DFT results

1. Si(100)-(2×1), with one H on each dimer atom versus amorphous SiO2 with 4.1 OH per nm², initial uptake of SiH4 with no inhibitor, precursor at 10 Pa: transition-state theory on rev-vdW-DF2//r2SCAN+rVV10 (no better than guessing on published processes) (remark: this method missed its lab check on sticking probabilities; first steps on ideal surfaces, not a film's selectivity; one patch of a glass that a learned potential made; the slab has a lower form; this approach missed its lab check on selectivity) log10 of the uptake rate on H-terminated Si over that on SiO2 (400 °C) -5.8, log10 of the uptake rate on H-terminated Si over that on SiO2 (500 °C) -4.8, log10 of the uptake rate on H-terminated Si over that on SiO2 (600 °C) -4.5